DFT results

At the DFT (r2SCAN) level, S substituting for Mo at the metastable form of the coincidence interface of tetragonal MoSi2(110) with O-terminated α-quartz SiO2(0001) (one solute atom per 1.59 nm², with SiO₂ strained 4.4% and 4% to fit a 9:7 surface-cell match at 19° rotation) (remark: not checked against measurements; an idealized interface, with no sites tried inside the SiO2; the partner has distorted; the clean interface may be only metastable; the host has moments that may be an artifact; the conductor would break within itself first; the fracture surfaces are metastable; the bare oxygen-rich face may have a lower form) shows an E_seg^FS, substitutional solute from bulk MoSi₂ to the MoSi₂ fracture surface (negative = bound) of -6.97 eV.
According to DFT (r2SCAN), Si in place of Mo at the MoSi₂(110) (tetragonal) / TiN(111) (Ti-terminated) coincidence interface (one antisite atom per 0.71 nm², 4:9 coincidence of surface cells, 0.1° rotation, TiN strained by 0.9% and 0.6%) (remark: not checked against measurements; an idealized interface, with no sites tried inside the TiN; the conductor would break within itself first) has a ΔE_seg^s, bulk MoSi₂ substitutional site → MoSi₂ fracture surface, antisite atom (negative if segregation is favored) of -4.63 eV.